- rearranged form of bare C54-TiSi2(001), after adsorbing 15.3 S per nm², reaction H2S(g) → S(surface) + H2(g), in-plane supercell area: 1.57 nm2: RPBE//r2SCAN+rVV10 (remark: not checked against measurements; a rebuilt layer, which a real surface needn't reach) mean reaction energy between zero coverage and this coverage -0.80 eV
- gas-phase ligand exchange Ti(CH3)Cl3 + Al(N(CH3)2)3 → Ti(N(CH3)2)Cl3 + Al(N(CH3)2)2(CH3): PBE0-D3(BJ)//ωB97X-D3(BJ) (remark: not checked against measurements) ΔH_rxn at 298 K -50.5 kJ mol⁻¹
- the aqueous cleavage of the Ti-N bond of Ti(NH2)3-NHTi(NH2)3 (a cluster model of a nitrogen-rich nitride of Ti) by H2O2 (keeping its O-O bond), 3 further explicit waters, etchant at 1 mol/L, a path on which the metal first binds the new group: ωB97M-V/C-PCM//B3LYP-D4 (remark: this method missed its lab check; includes the metal's uptake of water; the metal may hold too few waters; forms with a further bridge, which can be much lower, were left out) TS2 free energy referenced to the free reactants (H-transfer step, T = 25 °C) -346.2 kJ mol⁻¹, relative Gibbs energy of the third transition state (Ti-O bond formation, 25 °C, separated reactants = 0) -353.8 kJ mol⁻¹, Gibbs free energy of the third intermediate (bond intact, new non-water ligand on the metal) relative to the separated reactants at 25 °C -428.2 kJ mol⁻¹
- reaction Rh(Cp)* → Rh(cyclo[CCHCHCHCH])* + H* on Al/Rh-terminated RhAl(110) precovered with 4.9 AlCl per nm², periodic surface cell of 1.01 square nanometres: harmonic transition-state theory on rev-vdW-DF2 (remark: this method missed its lab check on clean surfaces' barriers; an adsorbed state may be short-lived) 200 °C forward rate constant, log10(k/s⁻¹) -1.3, 300 °C forward rate constant, log10(k/s⁻¹) 1.2, 400 °C forward rate constant, log10(k/s⁻¹) 2.9, 300 °C reverse rate constant per site at unit coverages, log10(k/s⁻¹) 7.2
- amorphous In-Ga-Zn-O (In:Ga:Zn = 2:1:2), O atom (bonded to 2 In and 1 Ga; 2.77 Å from the defect) at interstitial H (charge +1; as a hydroxyl; nearest metals In at 2.6 Å, Zn at 2.7 Å, In at 2.7 Å, Ga at 2.7 Å and In at 3.0 Å): r2SCAN (remark: such values missed their lab check; a learned potential made the glass) ¹⁷O quadrupole coupling C_Q (eQV_zz/h) 4.94 MHz, asymmetry parameter η of the electric field gradient tensor 0.31
- reaction AlH3(N(CH3)3)* → AlH3* + N(CH3)3* on Al-terminated RuAl(100) precovered with 2.5 Me-amd per nm², 1.61 nm² cell, Me-amd: N,N'-dimethylacetamidinate: optB88-vdW//rev-vdW-DF2 (remark: the same calculation in rev-vdW-DF2 missed its lab check on clean surfaces' barriers; only an estimate, as no saddle converged; the clean surface's cell may differ in width) TS energy shift, covered minus clean surface, gas-referenced 0.09 eV
- rutile (titanium(IV) oxide), Pt_Ti center, total spin moment of 0 μB in the 0 charge state and 1 μB in the -1 charge state: r2SCAN (remark: depends on the cell's size; from an extrapolated curve; such values missed their lab check) Franck–Condon relaxation energy in charge state -1 after a vertical transition from charge state 0 0.42 eV, Huang–Rhys factor in charge state -1, starting from the geometry of charge state 0 7.9
- bixbyite indium sesquioxide [Ia-3], La_In center, In(C2) site, q = +2, without phonon-carrier scattering, n_def = 1e20 cm⁻³: HSE06 (partly with r2SCAN force constants) + T-matrix and Boltzmann transport (remark: the same calculation in r2SCAN missed its lab check on dopants that give free carriers) mean inverse phonon lifetime at 0.5 THz from the defect mass difference alone 0.00065 ns⁻¹, mean inverse phonon lifetime at 1 THz from the defect mass difference alone 0.011 ns⁻¹, mean inverse phonon lifetime at 1.5 THz from the defect mass difference alone 0.062 ns⁻¹, mean inverse phonon lifetime at 2 THz from the defect mass difference alone 0.24 ns⁻¹, mean inverse phonon lifetime at 3 THz from the defect mass difference alone 2.1 ns⁻¹, mean inverse phonon lifetime at 4 THz from the defect mass difference alone 4.9 ns⁻¹
- a-In-Ga-O (cation ratio In:Ga = 2:1), O atom (bonded to 1 In and 2 Ga; to 2 In and 2 Ga without the defect; 2.74 Å from the defect) at interstitial H (charge -1; as H on metal; nearest metals Ga at 1.6 Å, In at 2.1 Å, In at 2.6 Å, In at 3.2 Å and In at 3.5 Å): r2SCAN (remark: not checked against measurements; a learned potential made the glass; usually not the lowest form at this charge; without the cell's charged background, about 0.2 eV higher per unit of positive charge; with the core hole its sign may differ) O 1s binding energy shift without final-state effects, relative to the O average in the defect-free film -0.49 eV, initial-state O 1s core-level binding energy shift relative to the same atom in the defect-free structure -0.55 eV
- reaction Ir(C2H4)2(Cp)* → Ir(C2H4)(Cp)* + C2H4* on Ir(211): RPBE//rev-vdW-DF2 (remark: an adsorbate's ring lies on the surface, and has nearly left its metal; it probably has a faster way to split; only an estimate, as no saddle converged; further bonds break past the saddle) activation energy (Ea) relative to the adsorbed reactant state 0.31 eV
- 4H-SiC [P63mc], Cl on C's site next to interstitial O, 4H polytype, charge -1, on the C site with 4 Si at 1.89 Å, atom: Si with 3 C at 1.86 Å, 1 Cl at 2.31 Å and 2 Si at 2.45 to 2.46 Å, 2.3 Å from the defect: r2SCAN ΔSCF (remark: such values missed their lab check; the frozen core may make Si's shifts 10 to 20% too large) silicon 2p core-electron binding energy minus its value at the same site in the defect-free lattice -1.57 eV, Si 2p core-level shift with respect to the site-averaged pristine bulk value -1.55 eV, Si 2p initial-state CLS vs. the equivalent site in defect-free bulk -0.98 eV, core-hole screening component of the silicon 2p XPS chemical shift vs. the same crystallographic site in the defect-free crystal -0.59 eV
- the gas-phase ion-pair formation e⁻ + CrO2(OH)(OiPr) → CrO2(OH)⁻ + OiPr⁺ (rearranged) + e⁻: PBE0-D3(BJ)//ωB97X-D3(BJ) (remark: not checked against measurements; the double hybrid and the other functionals disagree) Eth (thermochemical, 0 K) 5.94 eV
- GaF3(01-12) surface at a six-coordinate site, reaction Ga(NMe2)* + 2 F* → Ga vacancy + GaF2(NMe2)(g) at a top Ga atom (originally bonded to 6 F), in-plane supercell area: 2.01 nm2: HSE06-D3(BJ)//r2SCAN+rVV10 (remark: not checked against measurements; a state may be metastable) energy to desorb the etch product 4.05 eV
- corundum-type gallia, Sr_Ga center: DD-RSH-CAM (remark: a further charge may be stable; this method missed its lab check) lowest stable defect charge state -1 e
- surface SiH3SiH2 splitting into SiH3 and SiH2, all adsorbed, on Ru/Si-terminated CsCl-type RuSi(110) precovered with 8.2 Si per nm², periodic surface cell of 0.97 square nanometres: optB88-vdW//rev-vdW-DF2 (remark: the same calculation in rev-vdW-DF2 missed its lab check on clean surfaces' barriers; the surface itself rearranges; an adsorbed state may be short-lived) activation energy (Ea) relative to the adsorbed reactant state 0.37 eV
- alpha-germanium, (O_i–C_Ge) defect complex, at the measured lattice, charge 0, Cs symmetry, local vibrational mode: the 2nd highest of 5: PBEsol harmonic frequency calculated in the 64-atom host supercell with one k-point 602 cm-1
- (Ba,Ta)-codoped HfO2 in the non-polar Pbcn phase, with Ba on 3.12% and Ta on 6.25% of cation sites, no applied stress, one SQS realization with cell contents Hf29Ta2BaO64: r2SCAN+rVV10 volume per cation 36.53 Å³
- InGaZnO4 (indium gallium zinc oxide) [P2/m], (Si_Ga–N_O) defect complex, cation-ordered cell, O site with 2 Ga + 2 Zn neighbours and average bond length 2.03 Å, M = 1 μB at charge +3, M = 0 μB at charge +2: HSE06 (remark: the pair isn't bound at some charges; from an extrapolated curve; such values missed their lab check) Franck–Condon relaxation energy in charge state +3 after a vertical transition from charge state +2 1.54 eV, Huang–Rhys factor in charge state +3, starting from the geometry of charge state +2 48
- a-SiO2 surface at a coverage of 4.1 OH/nm², band of the wag of CH2 bonded to C and Si (mixed with the rock of CH3 bonded to C; one mode per cell) at the reacting site before the step O-H* + O-Si(nPr)Cl2* → (O)2Si(nPr)Cl* + HCl (earlier: Si(nPr)Cl3 binds at O-H and loses Cl as HCl), slab model with a cell area of 1.5 nm²: PBEsol (remark: such values missed their lab check in r2SCAN+rVV10; one small patch, and a learned potential made the glass) wave number (harmonic) 1172 cm-1
- wurtzite ZnO(10-10) with a hydroxylated surface: terminal OH 3.0 nm⁻², bridging OH 3.0 nm⁻², H2O 3.0 nm⁻², reaction O-H* + SiH2(NEt2)2 → O-SiH2(NEt2)* + HNEt2 (first ligand exchange), 1.34 nm² simulation cell: RPBE//r2SCAN+rVV10 (remark: not checked against measurements; the by-product is still bonded) E(adsorbed products) − E(separated reactants), before desorption 0.96 eV, E_des (product) -0.40 eV
- Cu substituting for Si at the tetragonal WSi2(110)/Ti-terminated TiN(111) coincidence interface, one solute atom per 0.71 nm², with TiN strained 1.2% and 0.4% to fit a 4:9 surface-cell match at 0.2° rotation: r2SCAN (remark: not checked against measurements; an idealized interface, with no sites tried inside the TiN; the conductor would break within itself first) free-surface segregation energy from a substitutional site in bulk WSi2 (negative if bound), solute on the WSi2 fracture surface -0.44 eV
- sphalerite (zinc(II) sulfide), interstitial Cl diffusion, path: the lowest for long-range travel, charge +1: r2SCAN (remark: a rival form or path lies close; not checked against measurements) Em(ΔV/V0 = -1.5%, hydrostatic strain) 0.716 eV, Em(ΔV/V0 = +1.5%, hydrostatic strain) 0.730 eV, minimum hopping barrier among orientations at ε_biaxial = -2% in the (001) plane 0.726 eV, minimum hopping barrier among orientations at ε_biaxial = +2% in the (001) plane 0.760 eV, lowest migration barrier over all orientations with uniaxial stress along [110] giving -1% strain 0.751 eV, lowest migration barrier over all orientations with uniaxial stress along [110] giving +1% strain 0.751 eV
- a-Al2O3 with OH coverage of 7.2 nm⁻², C atom (bonded to 3 H and C; one of 6 alike) of intact adsorbed Mo(NtBu)2(NMe2)2, adsorbed at a surface density of 0.45 × 10¹⁴ per cm²: r2SCAN+rVV10 (remark: one small patch, and a learned potential made the glass; the surface is metastable, as it has a lower form; at best metastable, as a reacted form is lower; a bond of the surface opens) d(C–H) 1.09 Å, carbon–carbon bond length 1.53 Å, vertical distance above the highest heavy atom of the adsorbate-free surface 3.6 Å
- HfO2 [Pca21], Si on Hf's site next to a vacancy of O, charge +1, spin 1/2, on the O site with 4 Hf at a mean 2.18 Å, about C1 symmetry, nucleus: O with 3 Hf at 2.04 to 2.14 Å, 5.08 Å from the atom with the most spin: PBEsol on HSE06 geometries (remark: the electron may be partly the host's own) a_iso(¹⁷O) -9.32 MHz, uniaxial hyperfine constant b of the oxygen-17 nucleus (A∥ = a + 2b) -1.85 MHz, ¹⁷O CQ 1.79 MHz, ∫(ρ↑ − ρ↓) dV over the atom's Voronoi cell 0.013 electrons